According to B2GP-PLYP-D3(BJ)//ωB97X-D3(BJ), the gas-phase dissociation PMe2(SiMe3) → PMe2 + SiMe3 (remark: not checked against measurements) has an energy required to break the bond at T = 0 K of 3.03 eV. At the RPBE//rev-vdW-DF2 level, the reaction CH3CH2I* → C2H5* + I* on Mo(110) precovered with 2.3 (EtCp) per nm² (1.75 nm² cell) (remark: the barrier may be too high, as the path starts above the reactants' lowest state; the barrier may be too low, as DFT didn't follow the whole path) shows a reverse barrier referenced to the products adsorbed separately of 1.62 eV. According to RPBE on r2SCAN geometries, an B atom dissolved interstitially in amorphous Pd<sub>80</sub>Si<sub>20</sub> (geometry-optimized from the largest cavities, site average) (remark: the same calculation in r2SCAN missed its lab check; a learned potential made the glass; single hops understate the barrier to diffusion) has a lowest single-hop migration barrier of 0.52 eV. According to r2SCAN meta-GGA, an O atom (bonded to 2 Ga and 1 Zn; 3.12 Å from the defect) at interstitial H (charge -1; as a hydroxyl; nearest metals Zn at 2.3 Å, Ga at 2.3 Å, In at 2.5 Å, Ga at 2.8 Å and Ga at 3.0 Å) in a-InGaZnO (In:Ga:Zn = 1:4:1) (remark: not checked against measurements; a learned potential made the glass; metals trap two of the electrons, and in HSE06 such forms are almost never as stable as charge +1; without the cell's charged background, about 0.2 eV higher per unit of positive charge; with the core hole its sign may differ) has an initial-state ΔBE(O 1s) vs. the O mean in the defect-free film of -0.21 eV and an O 1s binding energy shift without final-state effects, relative to the same atom in the absence of the defect of -0.06 eV.